| Formula | Space group | System | Functional | Result |
|---|---|---|---|---|
| UOs2 | Fd-3m | - | r2SCAN | formation enthalpy -0.14 eV per atom |
| Pd3Si | R-3c | wavelength: 633, thickness: 10 | PBEsol | average C_abs/V of a small sphere in water (λ = 700–1350 nm) 3.7 μm² per μm³; average interband ε_2 from 800 to 2500 nm 53.5 |